r²SCAN+D3(BJ) predicts that HfZr2VTe8 (P2/m) has a bulk modulus of 29 GPa.
SevenNet-l3i5 (machine-learned potential) predicts that tetragonal Ga₂CdSc₂ (P4/mbm) has a bulk modulus of 79 GPa.
r2SCAN predicts that hexagonal AlCu₃CdMg (P6₃mc) has a bulk modulus of 106 GPa.
r2SCAN gives La2InTe (R-3m) a bulk modulus of 49 GPa.
MACE-MPA-0 (machine-learned potential) predicts that ScGaTa2O8 (Cm) has a bulk modulus of 159 GPa.
PBEsol predicts that CoAg3Cu4 (P2/m) has a bulk modulus of 149 GPa.
r2SCAN gives Ta7Ge (Pm-3) (on the lattice of V7Ge) a bulk modulus of 527 GPa.
MACE-MPA-0 (machine-learned potential) gives cubic Zn₄CoY (F4̄3m) a bulk modulus of 104 GPa.
PET-OMAD-S (machine-learned potential) predicts that rhombohedral TlLiKAs (R3m) (in the KLiTlSb lattice) has a bulk modulus of 11 GPa.
PBEsol gives Cs3KAg2As2 (Pm) (on the lattice of Cs3KAg2P2) a bulk modulus of 25 GPa.
SevenNet-0+D3(BJ) (machine-learned potential) gives monoclinic Ag₂CaSrO₄ (C2/c) a bulk modulus of 87 GPa.
rev-vdW-DF2 predicts that monoclinic BiAuO₂ (P2₁/m) has a bulk modulus of 67 GPa.
r²SCAN+D3(BJ) gives triclinic H₃S₂ (P1) a bulk modulus of 10 GPa.
PBEsol predicts that rhombohedral HfSeCl₂ (R3m) (remark: doubtful: the cell is unstable against strain in DFT) has a bulk modulus of 81 GPa.
PBEsol predicts that hexagonal GaZnMg (P6₃/mmc) has a bulk modulus of 61 GPa.
PET-OMAD-S (machine-learned potential) gives monoclinic Zn₆HgCdTe₈ (Cm) a bulk modulus of 46 GPa.
HSE06 gives tetragonal Sn₂PtSrGe (I4mm) a bulk modulus of 75 GPa.
PBEsol predicts that tetragonal GaAlCo₂Fe₂Ti₂ (P4̄m2) (in the Ti₂Fe₂Ir₂AlGa lattice) has a bulk modulus of 134 GPa.
PET-OMat-S (machine-learned potential) gives B2 AlCo a bulk modulus of 176 GPa. In the lab, it shows a bulk modulus of 162 GPa (CsCl type).
r2SCAN gives tetragonal Ru₈W (I4/mmm) a bulk modulus of 331 GPa.
SevenNet-l3i5 (machine-learned potential) predicts that tetragonal AgW₄ (I4/m) has a bulk modulus of 251 GPa.
PBEsol predicts that tetragonal Al₉NiRu₂Ti₄ (P4mm) has a bulk modulus of 139 GPa.
PET-OMat-S (machine-learned potential) gives orthorhombic SnPdCuAg (Pmmm) a bulk modulus of 109 GPa.
PBEsol predicts that anti-rutile Ti₂N has a bulk modulus of 220 GPa.